Relaxed structures from a DFT study of interstitial W in MgZn7Se8 (F-43m)

They can include metastable forms and reference structures, such as a clean host or a free molecule. Learned potentials proposed many of the starting structures, and made any amorphous part.

A periodic cell (Mg4Se32WZn28, charge +2, net moment 2 μB), relaxed in r2SCAN with forces of up to 0.15 eV/Å left:
65
Lattice="0 11.4043 0 -11.4043 0 0 0 0 11.4043" pbc="T T T"
Mg -5.72 5.716 0.028
Se -4.282 1.487 1.387
Se -7.194 4.213 1.44
Se -1.448 4.192 1.447
Se -9.991 7.129 1.409
Se -7.154 9.991 1.42
Se -1.388 9.996 1.388
Se -10.108 1.446 1.462
W -1.483 1.404 1.482
Se -4.218 7.171 1.458
Zn -8.513 5.751 2.811
Zn -5.726 8.542 2.821
Zn -5.746 2.9 2.896
Zn -2.896 5.699 2.896
Zn -11.364 8.557 2.872
Zn -2.956 11.28 2.947
Zn -8.606 11.36 2.873
Zn -11.277 3.021 3.064
Se -7.198 1.45 4.211
Se -1.457 7.171 4.216
Se -1.387 1.486 4.277
Se -9.84 4.345 4.312
Se -4.303 4.283 4.301
Se -7.109 7.136 4.258
Se -4.274 9.901 4.273
Se -9.978 9.955 4.305
Mg -5.692 0.046 5.691
Zn -8.536 2.827 5.737
Zn -2.897 2.899 5.741
Zn -5.723 5.724 5.721
Mg -0.029 5.716 5.72
Zn -8.522 8.528 5.712
Zn -2.821 8.541 5.724
Zn -11.372 11.361 5.728
Se -9.995 1.424 7.137
Se -7.12 4.263 7.118
Se -9.929 7.14 7.137
Se -4.259 7.135 7.108
Se -7.113 9.945 7.112
Se -4.212 1.451 7.196
Se -1.442 4.212 7.191
Se -1.422 9.992 7.152
Zn -8.48 0.019 8.473
Zn -5.738 2.827 8.535
Zn -8.528 5.704 8.527
Zn -2.812 5.749 8.512
Zn -11.392 8.507 8.516
Zn -5.712 8.529 8.521
Zn -11.375 2.851 8.599
Zn -2.875 11.359 8.604
Se -4.314 4.345 9.839
Se -9.794 9.845 9.793
Se -7.137 7.138 9.927
Se -7.141 1.423 9.99
Se -9.968 4.293 9.966
Se -1.412 7.129 9.989
Se -4.306 9.956 9.978
Se -1.464 1.445 10.107
Mg -11.213 11.189 11.213
Zn -3.067 3.02 11.277
Zn -8.601 2.852 11.371
Zn -11.386 5.682 11.383
Zn -8.517 8.505 11.389
Zn -2.874 8.557 11.365
Zn -5.732 11.363 11.371

A periodic cell (Mg4Se32WZn28), relaxed in r2SCAN:
65
Lattice="0 11.4043 0 -11.4043 0 0 0 0 11.4043" pbc="T T T"
Zn -5.718 0.022 0.019
Mg -0.027 0.025 0.025
Zn -8.532 2.841 0.014
Zn -2.859 2.841 0.033
Zn -0.019 5.732 0.016
Zn -2.841 8.552 0.029
Se -1.427 4.285 1.425
Se -9.982 7.139 1.426
Se -7.132 9.988 1.427
Se -4.287 1.429 1.45
Se -9.952 1.478 1.461
Se -7.163 4.253 1.456
Se -4.254 7.173 1.467
Se -1.479 9.966 1.481
Zn -8.543 0.027 2.83
Zn -2.839 5.727 2.834
Zn -0.028 8.549 2.841
Zn -0.034 2.838 2.853
Zn -5.727 2.859 2.854
Zn -8.594 5.671 2.85
Zn -5.724 8.555 2.871
Zn -2.885 11.399 2.885
Se -7.162 1.46 4.247
Se -9.982 4.229 4.232
Se -4.242 4.267 4.243
Se -10.017 10.032 4.231
Se -1.45 1.429 4.287
Se -7.172 7.11 4.252
Se -1.471 7.172 4.251
Se -4.268 9.932 4.266
Zn -5.623 5.654 5.622
Zn -8.639 8.639 5.598
Zn -0.02 0.021 5.718
Zn -8.568 2.865 5.675
Zn -2.855 2.857 5.727
Mg 0 5.709 5.695
Zn -2.871 8.556 5.722
Mg -5.724 11.389 5.723
Se -9.977 1.433 7.126
Se -7.114 4.247 7.102
Se -9.98 7.19 7.143
Se -1.43 9.989 7.131
Se -4.25 1.461 7.161
Se -1.46 4.253 7.164
W -7.171 7.112 7.164
Se -4.256 7.116 7.173
Se -7.189 9.956 7.197
Zn -2.832 0.029 8.543
Zn -0.015 2.843 8.532
Zn -5.686 2.87 8.557
Zn -8.636 5.597 8.628
Zn -2.854 5.674 8.595
Zn -11.394 8.583 8.563
Zn -5.595 8.643 8.639
Zn -8.587 11.4 8.588
Se -7.126 1.435 9.975
Se -1.464 1.481 9.952
Se -4.239 4.228 9.977
Se -10.012 4.251 10.012
Se -1.429 7.141 9.982
Se -7.143 7.195 9.972
Se -9.98 9.972 9.978
Se -4.228 10.035 10.019
Mg -5.698 5.712 11.398
Zn -8.565 8.583 11.391

A periodic cell (Mg4Se32WZn28, charge +1, net moment 1 μB), relaxed in r2SCAN with forces of up to 0.15 eV/Å left:
65
Lattice="0 11.4043 0 -11.4043 0 0 0 0 11.4043" pbc="T T T"
Zn -8.63 2.845 0.002
Mg -5.691 5.695 0.023
Se -10.091 1.413 1.435
Se -4.341 1.436 1.413
W -1.452 1.427 1.444
Se -7.196 4.227 1.441
Se -1.425 4.336 1.436
Se -9.977 7.15 1.414
Se -4.223 7.192 1.449
Se -7.162 9.983 1.416
Se -1.396 10.035 1.392
Zn -8.541 5.732 2.821
Zn -11.383 8.593 2.842
Zn -5.729 8.551 2.822
Zn -5.741 2.891 2.879
Zn -2.892 5.731 2.893
Zn -8.622 11.371 2.851
Zn -11.383 3.006 2.998
Zn -2.958 11.356 2.955
Se -7.201 1.449 4.213
Se -1.45 7.192 4.225
Se -1.41 1.442 4.332
Se -9.882 4.284 4.275
Se -4.295 4.287 4.292
Se -7.114 7.124 4.256
Se -4.263 9.905 4.264
Se -9.978 9.961 4.308
Mg -5.684 0.043 5.682
Zn -8.55 2.82 5.731
Zn -2.881 2.891 5.735
Zn -5.723 5.713 5.72
Mg -0.023 5.698 5.693
Zn -8.525 8.527 5.704
Zn -2.824 8.549 5.73
Zn -11.376 11.375 5.737
Se -7.118 4.252 7.12
Se -9.922 7.117 7.124
Se -4.259 7.122 7.114
Se -7.11 9.943 7.108
Se -9.997 1.433 7.154
Se -4.214 1.45 7.198
Se -1.444 4.228 7.19
Se -1.416 9.981 7.156
Zn -8.482 0.021 8.474
Zn -8.535 5.679 8.534
Zn -2.822 5.73 8.54
Zn -11.385 8.497 8.501
Zn -5.707 8.527 8.524
Zn -5.728 2.821 8.552
Zn -0.006 2.846 8.624
Zn -2.854 11.366 8.614
Se -9.782 9.822 9.784
Se -4.266 4.278 9.889
Se -7.123 7.114 9.922
Se -7.161 1.432 9.991
Se -9.98 4.296 9.977
Se -1.414 7.151 9.973
Se -4.313 9.963 9.975
Se -1.428 1.4 10.074
Mg -11.202 11.185 11.196
Zn -2.982 2.992 11.379
Zn -11.377 5.734 11.375
Zn -8.501 8.493 11.385
Zn -2.844 8.594 11.376
Zn -5.745 11.376 11.372

A periodic cell (Mg8Se64WZn56, charge +2, net moment 2 μB), relaxed in r2SCAN:
129
Lattice="-11.4043 0 11.4043 0 11.4043 11.4043 -11.4043 11.4043 0" pbc="T T T"
Mg -0.014 0.003 0.015
Zn -2.831 2.829 0.016
Zn -8.579 8.588 0.019
Zn -2.834 0.008 2.834
Zn -0.017 2.829 2.831
Zn -2.849 5.69 2.849
Zn -8.565 11.383 2.837
Zn -5.687 2.844 2.856
Zn -8.538 5.693 2.859
Zn -5.69 8.539 2.857
Zn -11.401 8.551 2.855
Se -4.271 4.271 4.272
Se -7.121 7.122 4.273
Se -9.975 9.963 4.272
Se -12.829 12.818 4.274
Zn -8.599 14.188 5.64
Zn -2.856 2.844 5.686
Zn -8.543 2.851 5.698
Mg -11.393 5.691 5.704
Zn -5.7 5.698 5.7
Zn -8.548 8.544 5.703
Zn -2.857 8.539 5.69
Zn -14.253 8.58 5.671
Zn -11.412 11.381 5.684
Mg -5.697 11.382 5.698
Mg -11.398 17.09 5.692
Se -7.125 4.267 7.125
Se -4.272 7.122 7.122
Se -12.835 9.955 7.127
Se -15.657 12.847 7.149
Se -9.979 12.804 7.122
Se -12.859 15.644 7.149
Se -9.943 7.152 7.158
Se -7.157 9.934 7.157
Zn -5.698 2.852 8.543
Zn -8.547 5.702 8.548
Zn -2.86 5.692 8.538
Zn -5.704 8.543 8.548
Zn -8.55 11.377 8.549
Zn -14.197 11.458 8.513
Zn -11.423 14.227 8.514
Zn -11.394 2.842 8.56
Zn -11.394 8.538 8.551
Zn -0.02 8.588 8.579
Zn -2.837 11.384 8.566
Zn -5.641 14.189 8.599
Zn -8.622 16.888 8.619
Zn -16.898 8.717 8.737
Se -7.157 7.152 9.944
Se -9.946 9.929 9.946
Se -15.646 15.64 9.937
Se -9.971 4.267 9.972
Se -12.838 7.11 9.966
Se -4.271 9.963 9.975
Se -18.532 12.811 9.96
Se -7.122 12.804 9.978
Se -12.843 12.874 9.95
Se -10.014 15.623 10.016
Se -12.825 18.524 9.961
Se -15.56 10.084 10.067
Zn -8.561 2.842 11.393
Zn -11.398 5.683 11.397
Mg -5.703 5.691 11.394
Zn -14.212 8.518 11.439
Zn -8.551 8.537 11.393
Zn -2.855 8.552 11.401
Zn -17.127 11.442 11.437
Mg -11.393 11.396 11.395
Zn -5.684 11.381 11.411
Zn -8.514 14.227 11.423
Zn -14.251 14.267 11.393
Zn -11.42 17.136 11.42
Mg -5.691 17.091 11.398
Se -12.826 4.27 12.826
Se -9.967 7.111 12.837
Se -18.518 9.963 12.823
Se -7.127 9.955 12.835
Se -15.666 12.835 12.828
Se -4.273 12.818 12.829
Se -9.949 12.874 12.845
Se -12.819 15.684 12.82
Se -9.961 18.524 12.825
Se -15.646 7.149 12.852
Se -12.858 9.952 12.859
Se -21.345 12.855 12.858
Se -18.569 15.646 12.866
Se -7.148 15.644 12.859
Se -15.661 18.559 12.867
Se -12.863 21.332 12.863
Zn -11.439 8.518 14.212
Zn -8.513 11.458 14.197
Zn -17.13 14.224 14.224
Zn -14.22 17.137 14.22
Zn -5.672 8.58 14.252
Zn -14.257 11.399 14.256
Zn -11.393 14.267 14.251
Zn -19.986 17.063 14.258
Se -12.851 7.149 15.647
Se -15.638 9.936 15.638
Se -10.065 10.084 15.561
Se -18.558 12.835 15.632
Se -21.364 15.625 15.644
Se -15.607 15.613 15.608
Se -9.936 15.64 15.646
Se -15.643 21.357 15.643
Se -12.827 12.835 15.666
Se -7.148 12.847 15.658
Se -12.867 18.559 15.662
Se -18.543 18.534 15.778
Zn -8.736 8.716 16.899
Zn -17.002 16.897 16.999
Zn -11.437 11.442 17.126
Zn -14.224 14.224 17.129
Mg -17.107 22.776 17.108
Se -12.823 9.963 18.519
Se -9.959 12.811 18.532
Se -18.491 15.605 18.49
Se -15.779 18.535 18.543
Se -21.283 18.62 18.52
Se -15.631 12.835 18.559
Se -12.866 15.646 18.569
W -18.571 18.483 18.572
Se -18.569 21.208 18.571
Zn -14.26 17.064 19.984
Zn -19.977 22.788 19.976
Se -12.857 12.855 21.346
Se -18.519 18.621 21.283
Se -15.644 15.625 21.365
Se -21.357 21.346 21.358

A periodic cell (Mg8Se64WZn56), relaxed in r2SCAN:
129
Lattice="-11.4043 0 11.4043 0 11.4043 11.4043 -11.4043 11.4043 0" pbc="T T T"
Mg -0.012 0.008 0.012
Zn -2.863 2.863 0.01
Mg -5.714 5.707 0.015
Zn -8.57 8.572 0.02
Zn -5.717 8.535 2.82
Zn -2.863 0.013 2.862
Zn -0.011 2.864 2.862
Zn -11.425 8.566 2.869
Zn -8.567 11.425 2.869
Se -4.269 4.264 4.269
Se -7.123 7.115 4.265
Se -9.987 9.984 4.284
Se -12.834 12.834 4.286
Mg -5.712 0.01 5.713
Zn -5.692 5.691 5.691
Mg -0.015 5.707 5.713
Zn -2.821 8.536 5.716
Zn -14.274 8.576 5.725
Zn -8.551 8.552 5.685
Zn -11.409 11.412 5.717
Zn -14.256 14.255 5.718
Zn -8.576 14.273 5.726
Se -7.119 4.258 7.12
Se -9.93 7.118 7.118
Se -4.265 7.115 7.122
Se -7.122 9.93 7.121
Se -12.833 9.983 7.145
Se -9.988 12.834 7.147
Se -15.623 12.841 7.184
Se -12.846 15.62 7.186
Zn -8.549 5.685 8.548
Zn -11.405 8.5 8.499
Zn -5.687 8.552 8.549
Zn -8.5 11.412 8.499
Zn -17.118 14.223 8.54
Zn -14.226 17.118 8.541
Zn -8.573 0.017 8.572
Zn -11.425 2.867 8.565
Zn -14.275 5.726 8.577
Zn -17.132 8.573 8.575
Zn -0.02 8.572 8.57
Zn -14.232 11.398 8.616
Zn -2.87 11.425 8.566
Zn -11.404 14.232 8.622
Zn -5.727 14.274 8.577
Zn -8.573 17.131 8.573
Se -9.804 9.804 9.805
Se -7.118 7.117 9.93
Se -15.665 15.661 9.901
Se -9.985 4.28 9.985
Se -12.833 7.143 9.986
Se -15.7 9.995 9.999
Se -4.284 9.984 9.987
Se -18.542 12.838 9.998
Se -12.788 12.789 10.049
Se -7.148 12.835 9.988
Se -9.998 15.7 9.997
Se -12.843 18.543 9.996
Mg -11.222 11.219 11.224
Zn -8.566 2.868 11.424
Zn -11.409 5.714 11.409
Zn -8.5 8.499 11.404
Zn -14.236 8.612 11.4
Zn -2.87 8.566 11.424
Zn -17.103 11.423 11.434
Zn -5.718 11.412 11.408
Zn -8.623 14.233 11.403
Zn -14.347 14.349 11.361
Mg -17.093 17.089 11.434
Zn -11.425 17.108 11.426
Se -12.835 4.284 12.834
Se -9.987 7.143 12.833
Se -15.626 7.178 12.846
Se -18.545 9.992 12.847
Se -12.792 10.045 12.788
Se -7.146 9.984 12.833
Se -10.052 12.793 12.789
Se -4.286 12.833 12.834
Se -7.186 15.62 12.846
Se -9.995 18.544 12.843
Se -21.363 12.873 12.873
Se -15.742 12.877 12.882
W -12.88 12.875 12.878
Se -18.59 15.669 12.885
Se -12.873 15.743 12.874
Se -15.672 18.586 12.883
Se -12.876 21.36 12.875
Zn -11.403 8.614 14.234
Zn -8.618 11.4 14.231
Zn -8.542 17.117 14.225
Zn -14.256 5.715 14.255
Zn -8.577 5.725 14.275
Zn -5.726 8.576 14.274
Zn -17.139 14.298 14.304
Zn -5.718 14.255 14.255
Zn -14.298 17.135 14.298
Zn -14.355 11.351 14.351
Zn -11.365 14.35 14.351
Se -12.846 7.178 15.625
Se -7.183 12.841 15.624
Se -15.668 9.89 15.667
Se -10 9.996 15.699
Se -18.59 12.881 15.674
Se -12.886 12.878 15.742
Se -21.365 15.658 15.659
Se -15.716 15.715 15.715
Se -9.901 15.661 15.666
Se -18.559 18.556 15.701
Se -12.883 18.586 15.673
Se -15.659 21.364 15.659
Zn -8.576 8.574 17.13
Mg -17.092 11.431 17.092
Zn -11.434 11.425 17.102
Zn -8.54 14.223 17.118
Zn -14.306 14.3 17.139
Zn -17.135 17.136 17.134
Mg -11.434 17.089 17.094
Se -12.846 9.993 18.545
Se -9.998 12.838 18.543
Se -15.675 12.882 18.59
Se -18.556 15.699 18.556
Se -12.886 15.669 18.59
Se -21.376 18.578 18.58
Se -15.701 18.555 18.558
Se -18.583 21.37 18.582
Se -12.874 12.872 21.363
Se -15.66 15.658 21.365
Se -18.581 18.577 21.376
Se -21.363 21.359 21.363

A periodic cell (Mg8Se64WZn56, charge +1, net moment 1 μB), relaxed in r2SCAN:
129
Lattice="-11.4043 0 11.4043 0 11.4043 11.4043 -11.4043 11.4043 0" pbc="T T T"
Zn -2.833 2.829 0.013
Zn -0.013 2.829 2.833
Zn -8.563 11.386 2.84
Zn -5.691 2.839 2.858
Zn -8.543 5.696 2.857
Zn -2.851 5.692 2.851
Zn -11.402 8.549 2.852
Zn -5.696 8.549 2.853
Se -4.274 4.269 4.275
Se -7.122 7.124 4.273
Se -9.976 9.965 4.274
Se -12.832 12.817 4.272
Zn -8.544 2.846 5.702
Zn -2.858 2.839 5.691
Mg -11.394 5.693 5.707
Zn -5.7 5.7 5.7
Zn -8.549 8.548 5.701
Zn -2.852 8.549 5.696
Zn -11.411 11.386 5.689
Mg -5.7 11.391 5.701
Zn -8.588 14.215 5.66
Se -7.124 4.27 7.125
Se -4.272 7.125 7.122
Se -12.832 9.961 7.127
Se -15.665 12.841 7.146
Se -9.98 12.807 7.12
Se -12.863 15.649 7.143
Se -9.942 7.156 7.159
Se -7.158 9.937 7.158
Zn -5.702 2.846 8.544
Zn -8.548 5.702 8.548
Zn -2.857 5.696 8.543
Zn -5.702 8.547 8.549
Zn -14.212 11.446 8.522
Zn -8.548 11.389 8.548
Zn -11.418 14.239 8.516
Zn -11.389 2.835 8.56
Zn -14.246 5.672 8.586
Zn -11.394 8.547 8.55
Zn -2.839 11.386 8.564
Zn -5.66 14.215 8.587
Zn -8.628 16.951 8.625
Zn -11.399 19.963 8.569
Zn -16.896 8.641 8.723
Se -7.158 7.156 9.943
Se -9.941 9.936 9.942
Se -12.844 12.875 9.949
Se -15.652 15.64 9.935
Se -9.969 4.268 9.97
Se -12.824 7.121 9.979
Se -4.274 9.965 9.977
Se -18.536 12.804 9.954
Se -7.119 12.807 9.98
Se -10.02 15.637 10.021
Se -12.831 18.526 9.966
Se -15.586 10.074 10.057
Zn -8.56 2.836 11.389
Mg -17.085 5.691 11.396
Zn -11.398 5.685 11.398
Mg -5.706 5.693 11.395
Zn -14.222 8.53 11.433
Zn -8.55 8.546 11.394
Zn -2.851 8.549 11.402
Zn -17.131 11.439 11.438
Mg -11.393 11.399 11.394
Zn -5.688 11.386 11.412
Zn -8.516 14.239 11.418
Zn -14.258 14.261 11.394
Zn -11.428 17.133 11.429
Zn -8.568 19.963 11.399
Mg -11.411 22.804 11.412
Se -12.828 4.27 12.828
Se -9.978 7.121 12.825
Se -18.53 9.963 12.822
Se -7.126 9.961 12.833
Se -15.674 12.843 12.839
Se -4.271 12.817 12.833
Se -9.948 12.875 12.845
Se -12.828 15.669 12.829
Se -9.966 18.526 12.832
Se -15.643 7.154 12.86
Se -12.86 9.957 12.861
Se -21.347 12.852 12.856
Se -18.576 15.643 12.856
Se -7.142 15.649 12.863
Se -15.655 18.557 12.858
Se -12.862 21.336 12.862
Zn -8.587 5.672 14.246
Zn -11.433 8.531 14.222
Zn -8.521 11.446 14.212
Zn -17.135 14.24 14.24
Zn -14.231 17.13 14.231
Zn -14.247 22.803 14.247
Zn -14.259 11.404 14.259
Zn -11.394 14.262 14.258
Zn -17.084 19.965 14.253
Se -12.86 7.154 15.644
Se -15.643 9.94 15.644
Se -10.055 10.074 15.588
Se -18.566 12.838 15.638
Se -21.363 15.626 15.637
Se -15.637 15.645 15.638
Se -15.641 21.341 15.642
Se -12.838 12.842 15.674
Se -7.145 12.84 15.666
Se -9.935 15.64 15.652
Se -18.569 18.55 15.69
Se -12.857 18.557 15.656
Zn -8.721 8.64 16.897
Zn -17.028 16.99 17.028
Mg -11.395 5.691 17.086
Zn -11.438 11.439 17.13
Zn -14.24 14.24 17.135
Zn -14.253 19.965 17.085
Mg -17.109 22.75 17.11
Se -12.822 9.963 18.531
Se -9.954 12.803 18.536
Se -18.517 15.599 18.517
Se -21.32 18.609 18.516
Se -15.637 12.838 18.567
Se -12.855 15.643 18.576
W -18.551 18.498 18.552
Se -15.69 18.551 18.57
Se -18.564 21.199 18.567
Zn -19.963 22.748 19.963
Se -12.855 12.851 21.348
Se -18.515 18.609 21.319
Se -15.636 15.626 21.363
Se -21.357 21.337 21.358

A periodic cell (Mg8Se64WZn56, charge +3, net moment 3 μB), relaxed in r2SCAN:
129
Lattice="-11.4043 0 11.4043 0 11.4043 11.4043 -11.4043 11.4043 0" pbc="T T T"
Mg -0.015 0.016 0.016
Zn -2.826 2.829 0.023
Mg -5.68 5.681 0.015
Zn -8.603 8.607 0.038
Zn -2.826 0.026 2.826
Zn -0.023 2.829 2.825
Zn -5.689 2.86 2.854
Zn -8.543 5.704 2.87
Zn -2.855 5.693 2.855
Zn -5.7 8.546 2.869
Zn -11.397 8.57 2.854
Zn -8.567 11.4 2.854
Se -4.277 4.279 4.277
Se -7.126 7.129 4.278
Se -9.971 9.973 4.277
Se -12.828 12.83 4.279
Zn -14.22 8.619 5.64
Zn -8.614 14.225 5.64
Mg -5.681 0.017 5.681
Zn -8.542 2.874 5.698
Zn -2.855 2.86 5.688
Mg -11.389 5.704 5.705
Zn -5.704 5.708 5.704
Mg -0.015 5.681 5.68
Zn -8.548 8.55 5.708
Zn -2.869 8.546 5.699
Zn -11.397 11.402 5.682
Mg -5.705 11.39 5.705
Se -7.127 4.279 7.127
Se -4.278 7.129 7.126
Se -12.83 9.972 7.127
Se -9.969 12.833 7.126
Se -9.943 7.16 7.158
Se -7.16 9.943 7.16
Se -15.654 12.863 7.157
Se -12.861 15.657 7.159
Zn -5.699 2.874 8.541
Zn -8.545 5.714 8.545
Zn -2.87 5.704 8.542
Zn -5.709 8.549 8.547
Zn -11.382 8.553 8.545
Zn -8.547 11.388 8.546
Zn -14.21 11.455 8.513
Zn -11.451 14.213 8.514
Zn -8.602 0.043 8.601
Zn -11.397 2.857 8.567
Zn -14.222 5.651 8.609
Zn -0.039 8.607 8.602
Zn -2.854 11.4 8.566
Zn -5.642 14.226 8.613
Zn -16.891 8.727 8.726
Zn -8.722 16.889 8.721
Se -7.158 7.16 9.943
Se -9.943 9.947 9.942
Se -15.647 15.65 9.941
Se -9.971 4.279 9.971
Se -12.829 7.131 9.969
Se -4.277 9.973 9.971
Se -18.526 12.829 9.966
Se -7.127 12.833 9.969
Se -12.862 12.864 9.956
Se -12.827 18.529 9.965
Se -15.578 10.074 10.076
Se -10.072 15.579 10.073
Zn -8.567 2.858 11.397
Zn -11.398 5.687 11.397
Mg -5.704 5.704 11.39
Zn -8.546 8.553 11.381
Zn -2.854 8.57 11.396
Zn -17.141 11.45 11.447
Mg -11.397 11.399 11.397
Zn -5.682 11.403 11.396
Zn -14.262 14.269 11.393
Zn -11.446 17.144 11.445
Zn -14.21 8.517 11.451
Zn -8.514 14.213 11.45
Se -12.828 4.281 12.828
Se -9.969 7.131 12.829
Se -18.526 9.967 12.828
Se -7.127 9.972 12.83
Se -15.671 12.834 12.83
Se -4.279 12.83 12.828
Se -12.83 15.675 12.83
Se -9.965 18.529 12.827
Se -15.654 7.16 12.861
Se -12.863 9.959 12.863
Se -21.342 12.862 12.86
Se -9.956 12.864 12.862
Se -18.565 15.656 12.863
Se -7.159 15.656 12.862
Se -15.655 18.566 12.862
Se -12.861 21.342 12.861
Zn -8.61 5.652 14.22
Zn -11.452 8.517 14.209
Zn -5.641 8.619 14.219
Zn -8.513 11.455 14.209
Zn -17.142 14.215 14.213
Zn -14.212 17.146 14.212
Zn -14.265 11.4 14.264
Zn -11.394 14.27 14.261
Se -15.648 9.944 15.647
Se -10.075 10.075 15.578
Se -21.373 15.642 15.635
Se -15.59 15.59 15.59
Se -9.941 15.65 15.647
Se -15.639 21.377 15.638
Se -12.861 7.16 15.654
Se -12.83 12.833 15.67
Se -18.564 12.863 15.656
Se -7.157 12.863 15.654
Se -12.862 18.565 15.656
Se -18.525 18.532 15.774
Zn -8.726 8.727 16.891
Zn -16.929 16.934 16.928
Zn -11.447 11.45 17.14
Zn -14.214 14.215 17.141
Se -12.827 9.967 18.526
Se -9.966 12.829 18.525
Se -18.528 15.773 18.527
W -18.535 18.538 18.535
Se -15.774 18.532 18.525
Se -15.655 12.864 18.564
Se -12.864 15.656 18.565
Se -21.237 18.565 18.568
Se -18.565 21.238 18.566
Se -18.568 18.565 21.237
Se -12.86 12.861 21.342
Se -15.636 15.641 21.373
Se -21.352 21.355 21.352

A periodic cell (Mg8Se64WZn56, charge -1, net moment 1 μB), relaxed in r2SCAN:
129
Lattice="-11.4043 0 11.4043 0 11.4043 11.4043 -11.4043 11.4043 0" pbc="T T T"
Zn -5.739 8.523 2.81
Zn -8.585 11.377 2.813
Zn -5.589 3.061 2.938
Zn -14.052 11.523 2.906
Se -7.174 7.111 4.237
Se -9.996 9.94 4.239
Se -12.667 12.898 4.335
Se -4.208 4.448 4.36
Zn -3.807 1.899 4.648
Zn -5.723 5.755 5.694
Zn -8.592 8.519 5.654
Zn -2.879 8.513 5.668
Zn -11.366 11.395 5.687
Mg -5.742 11.363 5.668
Zn -8.606 14.232 5.658
Mg -11.531 16.985 5.746
Se -7.144 4.26 7.082
Se -9.993 7.124 7.107
Se -4.272 7.104 7.124
Se -7.205 9.903 7.118
Se -12.862 9.976 7.072
Se -15.682 12.848 7.137
Se -10.015 12.844 7.117
Se -13.008 15.513 7.077
Zn -5.711 2.822 8.509
Zn -8.597 5.664 8.497
Zn -11.464 8.524 8.485
Zn -5.741 8.478 8.472
Zn -0.045 8.493 8.536
Zn -14.299 11.414 8.5
Zn -8.644 11.366 8.456
Zn -2.882 11.366 8.505
Zn -5.759 14.228 8.492
Zn -11.511 14.326 8.481
Zn -14.198 17.01 8.482
Zn -8.621 17.07 8.533
Se -7.254 12.805 9.85
Se -10.013 4.242 9.93
Se -12.874 7.1 9.921
Se -7.205 7.118 9.895
Se -15.727 9.946 9.918
Se -10.002 9.908 9.884
Se -4.297 9.862 9.864
Se -18.573 12.793 9.923
Se -12.893 12.84 9.909
Se -15.679 15.625 9.912
Se -10.013 15.634 9.971
Se -12.884 18.501 9.973
Zn -5.866 11.244 11.096
Zn -14.149 2.97 11.193
Zn -8.58 2.807 11.346
Zn -14.314 8.534 11.339
Zn -8.618 8.508 11.326
Mg -11.462 11.365 11.348
Zn -11.446 5.677 11.352
Mg -5.747 5.653 11.353
Zn -2.892 8.527 11.401
Zn -17.152 11.367 11.352
Mg -0.055 11.36 11.402
Zn -14.301 14.217 11.355
Zn -8.579 14.222 11.391
Mg -5.748 17.042 11.399
Zn -11.44 17.076 11.365
Zn -8.594 19.917 11.369
Se -4.386 12.818 12.165
Se -12.855 4.266 12.8
Se -15.69 7.145 12.802
Se -10.019 7.095 12.776
Se -18.572 9.942 12.788
Se -12.908 9.901 12.814
Se -7.173 9.946 12.772
Se -21.368 12.829 12.805
Se -15.725 12.79 12.793
Se -10.002 12.817 12.814
Se -18.612 15.61 12.82
Se -12.868 15.644 12.798
Se -15.701 18.512 12.821
Se -10.019 18.496 12.803
Se -7.201 15.602 12.874
Se -12.904 21.308 12.867
Zn -11.381 2.839 14.211
Zn -8.62 5.647 14.209
Zn -14.283 5.743 14.223
Zn -5.823 8.408 14.209
Zn -11.466 8.496 14.21
Zn -8.7 11.307 14.213
Zn -14.298 11.362 14.211
Zn -17.152 14.22 14.214
Zn -11.442 14.219 14.219
Zn -14.292 17.075 14.22
Zn -8.589 17.086 14.21
Zn -11.427 19.93 14.219
W -5.116 11.989 14.268
Se -12.865 7.131 15.633
Se -15.683 9.907 15.616
Se -18.602 12.83 15.619
Se -12.872 12.788 15.645
Se -21.391 15.65 15.627
Se -15.724 15.646 15.644
Se -9.963 15.598 15.605
Se -12.915 18.553 15.609
Se -10.066 9.88 15.654
Se -7.311 12.595 15.694
Se -18.639 18.444 15.655
Se -15.939 21.195 15.687
Mg -11.442 17.072 17.042
Zn -8.637 8.475 17.092
Zn -11.444 11.36 17.069
Zn -14.293 14.225 17.072
Zn -8.54 14.237 17.069
Zn -17.156 17.074 17.071
Zn -14.289 19.984 17.056
Mg -17.194 22.722 17.26
Se -12.855 9.935 18.504
Se -15.686 12.827 18.532
Se -9.994 12.788 18.469
Se -12.894 15.619 18.514
Se -18.587 15.66 18.496
Se -21.433 18.489 18.536
Se -15.728 18.525 18.464
Se -18.689 21.234 18.606
Zn -8.625 11.352 19.949
Zn -11.398 14.224 19.874
Zn -14.295 17.12 19.865
Zn -17.166 19.891 19.945
Se -15.697 15.673 21.24
Se -12.841 12.821 21.258
Se -18.608 18.493 21.344
Se -21.421 21.306 21.344
